monoclinic zirconia (space group P2₁/c), complex of a niobium atom occupying a zirconium lattice site and a scandium atom occupying a zirconium lattice site, charge -1, spin 1/2, about C1 symmetry, nucleus: O with 1 Nb at 1.96 Å, 1 Sc at 2.11 Å and 1 Zr at 2.12 Å, 1.96 Å from the atom with the most spin | r2SCAN on HSE06 geometries (remark: in a test radical the isotropic part was over 25% off the all-electron value) | ¹⁷O hyperfine coupling (Axx + Ayy + Azz)/3 0.79 MHz | axial component of the ¹⁷O hyperfine tensor, (A∥ − A_iso)/2 -4.23 MHz
monoclinic hafnium oxide (space group P2₁/c), complex of a silicon atom occupying a hafnium lattice site and a tungsten atom occupying a hafnium lattice site, overall spin moment 1 μB when the defect charge is -1, 2 μB when it is -2, metastable arrangement when it is -2 | r2SCAN (remark: may be a broken-symmetry spin state; such barriers missed their lab check, and real ones can be far lower) | classical electron-capture energy barrier from the crossing of the configuration-coordinate curves, initial charge -1 0.12 eV | Marcus-theory energy barrier to electron capture, initial charge -1 0.12 eV
amorphous indium-zinc oxide (5:1 In:Zn), In atom (bonded to 6 O at 2.12 to 2.28 Å), pristine, quenched model 7 | r2SCAN with semicore states (remark: such values missed their lab check, which had only other elements; a learned potential made the glass) | nuclear quadrupole interaction constant C_Q(¹¹⁵In) -160 MHz
InGaZnO₄ with an amorphous structure, O atom (bonded to 4 In; 2.67 Å from the defect) at an O vacancy with one H 2.7 Å away (charge -1; as H on metal; the missing O was bonded to 1 In and 2 Zn; the metals nearest to the vacant site are Zn at 1.2 Å, Zn at 1.8 Å, In at 2.3 Å, Ga at 2.9 Å and Ga at 2.9 Å) | LAK on r2SCAN geometries (remark: such values missed their lab check; a learned potential made the glass; metals trap two of the electrons, and in HSE06 such forms are almost never as stable as charge +1; the sign means little, as η is near 1) | ¹⁷O quadrupolar coupling constant C_Q -2.52 MHz
diamond cubic Si (space group Fd-3m), S on Si's site next to Zn on Si's site, charge +1, spin 1/2, about Cs symmetry, nucleus: Si with 4 Si at 2.35 to 2.37 Å, 2.36 Å from the atom with the most spin, mean of 2 alike | DD-PBE0 on HSE06 geometries (remark: probably depends on the cell's size) | site spin magnetisation (Voronoi-cell integration) 0.035 electrons
hydroxylated α-Al₂O₃(0001) slab carrying 15.3 bridging OH groups per square nanometer of surface, C atom (bonded to 3 H and C; one of 2 alike) of intact adsorbed Mg(EtCp)2, surface coverage 0.73 nm⁻² | PBEsol ΔSCF on r2SCAN+rVV10 geometries (remark: its lab check passed, but had no case like this; partly dissociated, with a bond stretched by over 18%) | EB(C 1s) (adsorbate-free surface E_vac = 0, calibrated to one experimental line) 288.23 eV
bare Cu(111), C atom (bonded to 3 H and C) of intact adsorbed RuCpEt(CO)2, coverage 1.14 per nm² | r2SCAN on r2SCAN+rVV10 geometries | C Bader charge (ground state) 0.01 e | Bader charge on core-ionised C, counting the hole's positive charge -1.12 e | extra electrons in the adsorbate's Bader volumes with the core hole relative to the ground state (overestimate of charge transfer) 0.59
gas-phase reaction Al(C₂H₅)₂F + HF → Al(C₂H₅)F₂ + C₂H₆ | CCSD(T)//ωB97X-D3(BJ) | ΔH of reaction at 298 K -197.1 kJ mol⁻¹
formation of Rh(CH₃C(O)CHC(CH₂)O)(acac)2* + OH* from Rh(acac)3* + O* over Rh(100), acac: acetylacetonate | rev-vdW-DF2 (remark: this method puts whole depositions too far uphill) | surface reaction energy ΔE, each adsorbate in its own cell -1.97 eV
the reaction CHCCHCO* → CHCCH* + CO* on Al/Ru-terminated RuAl(110) | r2SCAN+rVV10//rev-vdW-DF2 (remark: not checked against measurements; the slab's lower magnetic state isn't used) | surface reaction energy ΔE, each adsorbate in its own cell -0.20 eV
rearranged form of bare β-Si3N4(0001), one impact of a neutral 15 eV Ar atom, incident along the normal, aimed at a point 0.1 Å from the highest Si atom, on a line that passes 0.10 Å from Si 0.6 Å below the top and 1.66 Å from N at the top, slab at 0 K | r2SCAN molecular dynamics (remark: one trajectory, not a mean) | kinetic energy of the remaining atoms at the end of the simulation (198 fs) 2.83 eV | potential energy change at the end of the simulation (198 fs) 4.00 eV | energy extracted by the damping forces emulating the rest of the solid over the whole 198 fs run 6.13 eV
amorphous gallium-zinc oxide (1:5 Ga:Zn), Ga atom (bonded to 4 O; 3.83 Å from the defect) at interstitial H (charge +1; as a hydroxyl; nearest metals Zn at 2.4 Å, Zn at 2.5 Å, Zn at 2.6 Å, Zn at 2.8 Å and Zn at 2.8 Å) | r2SCAN (remark: such values missed their lab check; a learned potential made the glass; the sign means little, as η is near 1) | quadrupole interaction constant C_Q of the ⁷¹Ga nucleus -17.3 MHz | quadrupolar asymmetry parameter ηQ 0.99
the gas-phase dissociative electron attachment e⁻ + NbCl5(C2H4) → NbCl4(C2H4)⁻ + Cl | r2SCAN-D4//ωB97X-D3(BJ) (remark: not checked against measurements) | 0 K thermochemical threshold energy 0.06 eV
Sc_Ta in TaSi₂(10-12) (Si-terminated, site depth 1.2 Å) | r2SCAN+rVV10 on rescaled rev-vdW-DF2 geometries (remark: the same calculation in rev-vdW-DF2 missed its lab check on pure metals) | substitution energy of Sc for Ta relative to bulk Sc and bulk Ta -0.39 eV | segregation energy E_seg with respect to the same type of site at a depth of 4.2 Å (negative if this site is favoured) -0.96 eV
In-Ga-Zn oxide (amorphous, 2:1:1 metal atomic ratio), O atom (bonded to 2 Ga and 1 Zn; 3.53 Å from the defect) at an O vacancy (charge +2; the missing O was bonded to 3 In and 1 Zn; nearest metals In at 2.2 Å, In at 2.4 Å, In at 2.4 Å, Zn at 2.9 Å and Ga at 3.5 Å) | LAK on r2SCAN geometries (remark: such values missed their lab check; a learned potential made the glass; includes a lasting rearrangement of the glass) | ¹⁷O quadrupolar coupling constant C_Q -4.77 MHz
zinc blende SiGe (space group F-43m), iron atom occupying a silicon lattice site, an ordered alloy, charge 0, spin 2, about C3v symmetry, nucleus: Si with 4 Ge at 2.40 to 2.42 Å, 3.88 Å from the atom with the most spin, mean of 3 alike | r2SCAN on HSE06 geometries (remark: a mean over unlike nuclei or directions; the isotropic part lacks core polarization) | A_iso(²⁹Si) -3.30 MHz | b(²⁹Si) (A∥ = a + 2b) -0.20 MHz
interfacial Au in the Cu(111)/Ta-TaN(0001) coincidence interface (Ta-terminated TaN, WC structure type), Γ = 1/0.66 atoms/nm², 4:3 interface supercell, twisted by 30°, TaN lattice strained -0.6% and -0.6% | PBEsol (remark: the same calculation in r2SCAN missed its lab check; an idealized interface, with no sites tried inside the TaN; the conductor would break within itself first) | change in Griffith work of interfacial separation per solute atom (Rice-Wang, negative if embrittling), solute on the TaN fracture surface -0.78 eV
galena (PbS) (space group Fm-3m), Mg on Pb's site, with the pure elements as reservoirs | HSE06 (remark: not checked against measurements) | midgap formation energy -1.60 eV | q minimizing the formation energy E_f(q) at EF = Eg/2 above the VBM 0.00 e | formation energy at the VBM for charge state 0 -1.60 eV
CH3CH(CH3)OH adsorbed on Ru(0001) precovered with 2.5 acac per nm², 1.59 nm² cell, acac: acetylacetonate | optB88-vdW//rev-vdW-DF2 (remark: the same calculation in rev-vdW-DF2 missed its lab check on clean surfaces) | adsorption energy ΔE_ads (exothermic negative) -1.12 eV
CuAu-I ordered GaInAs₂ (space group P-4m2), platinum atom occupying a gallium lattice site, chemically ordered alloy, most stable configuration at every charge state | HSE06 (remark: not checked against measurements) | ΔEf (q = 0) at a hydrostatic volume change ΔV/V0 = -1.5% -20 meV | ΔEf (q = 0) at a hydrostatic volume change ΔV/V0 = +1.5% 19 meV | ΔE_form (-2% biaxial strain, (001) plane, q = 0) 171 meV | ΔE_form (+2% biaxial strain, (001) plane, q = 0) -155 meV | strain-induced shift in formation energy for the lowest-energy defect orientation, uniaxial stress along tetragonal [100], -1% strain, q = 0 6 meV | strain-induced shift in formation energy for the lowest-energy defect orientation, uniaxial stress along tetragonal [100], +1% strain, q = 0 -71 meV
In-Ga-Zn oxide (amorphous, 3:2:1 metal atomic ratio), O atom (bonded to 3 In at 2.00 to 2.14 Å), pristine, quenched model 6 | LAK on r2SCAN geometries (remark: such values missed their lab check; a learned potential made the glass) | ¹⁷O quadrupolar coupling constant C_Q 3.11 MHz
reaction Hf(N(CH3)2)4(NH)* + H* → Hf(N(CH3)2)3(NH)* + HN(CH3)2* on Hf/N-terminated HfN(100) | rev-vdW-DF2 (remark: this method puts whole depositions too far uphill) | surface reaction energy ΔE, each adsorbate in its own cell 0.18 eV
amorphous indium-zinc oxide (1:1 In:Zn), O atom (bonded to 2 In and 1 Zn at 1.88 to 2.10 Å), pristine, quenched model 6 | LAK on r2SCAN geometries (remark: such values missed their lab check; a learned potential made the glass) | ¹⁷O quadrupolar coupling constant C_Q 3.82 MHz
a free-standing (11-20) film of 8 cation layers cut from hexagonal (P-3m1) La2O3, indexed on a 3.9 × 3.9 × 6.1 Å cell, with 2 HF taken up on each face per 41 Å² cell | r2SCAN+rVV10 (remark: not checked against measurements) | magnitude of the in-plane cation–anion polar displacement at the film center 0.067 Å | mid-film cation–anion polar displacement (out-of-plane magnitude) 0.000 Å
Rh_Zr in ZrSi₂(021) (Si-terminated, site depth 1.1 Å), b > a > c | BEEF-vdW on rescaled rev-vdW-DF2 geometries (remark: the same calculation in rev-vdW-DF2 missed its lab check on pure metals) | substitution energy of Rh for Zr relative to bulk Rh and bulk Zr 0.95 eV | segregation energy E_seg with respect to the same type of site at a depth of 4.6 Å (negative if this site is favoured) -1.41 eV
a regular Si-O bond near the interface of monoclinic HfO2(001) on amorphous SiO2, 0.6 Å into the amorphous SiO2 from interface 1, total charge 0, reaction: Si-O + a free H atom → Si• + H-O | HSE06 (remark: one path at one site in one model; the bonds that change differ from those named; the path may cross electronic states; not checked against measurements) | Ea (forward) 0.58 eV | activation energy of the reverse reaction 0.53 eV
amorphous In-Ga-Zn oxide (In:Ga:Zn = 2:1:2), O atom (bonded to 2 In and 2 Zn at 1.96 to 2.20 Å), defect-free, quenched sample 5 | LAK on r2SCAN geometries (remark: such values missed their lab check; a learned potential made the glass) | ¹⁷O quadrupolar coupling constant C_Q -2.20 MHz
gallium nitride, complex of a beryllium atom occupying a gallium lattice site and a manganese atom occupying a gallium lattice site, charge -1, spin 2, about Cs symmetry, nucleus: Ga with 4 N at 1.94 to 1.97 Å, 3.1 Å from the atom with the most spin, mean of 2 alike | r2SCAN on HSE06 geometries (remark: the isotropic part lacks core polarization; in a test radical the isotropic part was over 25% off the all-electron value) | isotropic hf interaction constant a of ⁶⁹Ga 26.1 MHz | anisotropic part (A∥ − a_iso)/2 of the ⁶⁹Ga hyperfine interaction 1.10 MHz
gallium arsenide (space group F-43m), Li interstitial at the As-core 90° Shockley partial dislocation, Burgers vector 1/6⟨112⟩, line along ⟨110⟩, glide plane (111), core structure: glide set, with the double-period reconstruction, one defect per 16.0 Å of line | r2SCAN | shortest interatomic distance to Li at the core in charge state -3 2.40 Å | net atomic charge of Li at the dislocation core from Löwdin population analysis, charge state -3 0.73 e | core-centre distance of the minimum-energy site, charge -3 1.9 Å | percentage excess in Voronoi volume, in the pristine core, at its preferred site in charge state -3 4.4 %
fluorinated wurtzite ZnO(10-10) (F coverage 11.9 nm⁻²), C atom (in C5H7O2; bonded to 3 H and C; one of 2 alike) of reacted acetylacetone (enol) (split into C5H7O2 (on Zn) and H (on O)), surface coverage 0.75 nm⁻² | r2SCAN ΔSCF on r2SCAN+rVV10 geometries (remark: not checked against measurements; the surface is metastable, as it has a lower form; other products may be lower) | C 1s binding energy shift referenced to gas-phase 2,4-pentanedione (C bonded to 3 H and C), mean over 2 such atoms -0.13 eV | initial-state part of the C 1s shift (relative to C bonded to 3 H and C in gaseous Hacac, a mean over 2 such atoms) 1.07 eV | final-state (screening) part of the C 1s shift (relative to C bonded to 3 H and C in gaseous Hacac, a mean over 2 such atoms) -1.20 eV
gas-phase reaction of Ni(PF₃)₃ with CH₃CH₂I giving the oxidative-addition product Ni(C₂H₅)I(PF₃)₃ | ωB97X-D3(BJ) (remark: the path may end in a higher isomer of the product) | carbon–iodine distance across the broken bond in the product 4.51 Å | MBO(C···I) for the cleaved bond in the product 0.07 | product Ni-C bond length (bond formed by the reaction) 1.98 Å | Mayer bond order (MBO) of the newly formed Ni–C bond in the product 0.88 | product Ni-I bond length (bond formed by the reaction) 2.54 Å | Mayer bond order (MBO) of the newly formed Ni–I bond in the product 0.78
gaseous Ti(NMe2)(OH)2, name: (dimethylamido)dihydroxotitanium | binary-encounter-Bethe (BEB) theory on G0W0 levels//ωB97X-D3(BJ) (remark: not checked against measurements) | total ionisation cross section σ_ion for 50 eV electrons 16.0 Å² | total ionisation cross section σ_ion for 70 eV electrons 17.1 Å² | total ionisation cross section σ_ion for 100 eV electrons 16.9 Å² | total ionisation cross section σ_ion for 200 eV electrons 13.8 Å² | total ionisation cross section σ_ion for 500 eV electrons 8.34 Å² | total ionisation cross section σ_ion for 1000 eV electrons 5.11 Å²